First-principles data

Compound & Space group & Functional & Remark & Formation energy referenced to the C2/m phases of Y$_2$C$_3$N$_6$ and Y$_2$Si$_3$N$_6$ [meV atom⁻¹] \\
\hline
Y2SiC2N6 & C2/m & PET-OMat-S (machine-learned potential) & doubtful: the cell and its end members may not have kept one structure & 251.2 \\